Within r2SCAN+rVV10 on rev-vdW-DF2 geometries, an ordered monolayer of the silanetriol C6H7F9O3Si (O-H* + R-Si(OH)3 → O-Si(OH)2R* + H2O, R = 1H,1H,2H,2H-perfluorohexyl) on 4H-SiC(0001), with one OH on each top Si atom (3.49 molecules per nm², 2 per cell) (remark: not checked against measurements; on the hexagonally stacked one of this polytype's two terraces; the silanes aren't cross-linked) is found to have a grafting energy per molecule from the vapour onto the ungrafted surface (favourable when negative) of -1.09 eV.

Within optB88-vdW on rev-vdW-DF2 geometries, an ordered monolayer of the alcohol C18H38O (R-OH → RO* + H*, R = octadecyl, H* on a surface anion) on bare AlN(10-10) (3.24 molecules per nm², 1 per cell) (remark: not checked against measurements) is found to have a grafting energy per molecule from the vapour onto the ungrafted surface (favourable when negative) of -5.24 eV.

An ordered monolayer of the alkyne C6H10 (R-C≡CH → RCC* + ½ H2, R = butyl) on clean Ir(111) (3.93 molecules per nm², 1 per cell) was studied in r2SCAN+rVV10 on rev-vdW-DF2 geometries (remark: not checked against measurements; a thicker slab probably binds a little more strongly), where its grafting energy per molecule from the vapour onto the ungrafted surface (favourable when negative) equals -2.21 eV.

An ordered monolayer of the sulfonic acid C8H18O3S (R-SO3H → RSO3* + H*, R = octyl, H* on a surface anion) on clean (11̄02) facet of α-phase Al₂O₃ (4.11 molecules per nm², 1 per cell) was studied in optB88-vdW on rev-vdW-DF2 geometries (remark: not checked against measurements), where its grafting energy per molecule from the vapour onto the ungrafted surface (favourable when negative) equals -4.43 eV.